Calculated properties

formula, space group, case, theory, remark, electron effective mass m* [m0]
Ca3OTe2, P-3m1, -, rSCAN, -, 0.42
SrSn2Te3, P-3m1, -, rVV10+SOC, -, 0.13
rhodochrosite (MnCO3), R-3c, +1% uniaxial strain along [0001], DFT-LDA, -, 1.65
KNaSr2Cl6, R3, -1.6% (10-10) biaxial strain, OFR2, -, 0.45
chalcopyrite AgGaTe2, -, "+1.5% biaxial strain in (001), no Poisson relaxation", r²SCAN, -, 0.07
Ca4Hf3O10, I4/mmm, -, AM05, -, 0.50
CsSb, P2_1/c, -, r²SCAN, -, 0.47
ordered Mg0.25Cd0.75Te, I-42m, -0.75% (110) biaxial strain, HSE, -, 0.13
Ga3AlSe2S2, P3m1, under uniaxial strain of +1.2% in the [1-100] direction, rev-vdW-DF2, doubtful, 0.49
C4Te6, P2_1/c, -, rVV10, -, 0.64
Cs2NaIrCl6, Fm-3m, -, r²SCAN, -, 0.72
AgGaS2, P3m1, under uniaxial strain of -3% in the [11-20] direction, GGA-PBEsol, "doubtful: the cells may differ in a second way, such as a distortion that only some of them made, so their differences needn't come from the stated change", 0.32
AuC2N3, Cmcm, -, rVV10, -, 0.28
GeBi2Te4, R-3m, +2% (10-10) biaxial strain, DFT-LDA, doubtful, 0.14
4H-GeC, -, under uniaxial strain of -3% in the [0001] direction, DFT-LDA, -, 0.35
C10H16N2S2, P-1, at a pressure of 1 GPa, r2SCAN+D3(BJ), doubtful: two programs disagree under rVV10, 2.27
CsMg4SbBi2, P4/mmm, -, r²SCAN, doubtful, 0.29
LaCuF6, R-3, -, optB88-vdW+U+SOC, doubtful, 1.97
anti-Ruddlesden–Popper Ca4As2O, I4/mmm, -0.75% (100) biaxial strain, r²SCAN, -, 0.29
LiRuBi2O6, R3, -, r²SCAN, not the ground state, 1.64
C2Br3N, Cmc2_1, at a pressure of 3 GPa, r²SCAN, -, 1.08
TiSn3S7Se, R3m, "+2% uniaxial strain along [0001], other dimensions held", WC, -, 0.66
CsCdBiBr6, P-31c, -, r²SCAN, doubtful, 1.16
Hg3Mg5S7Se, P3m1, -2% (0001) biaxial strain, DFT-LDA, -, 0.14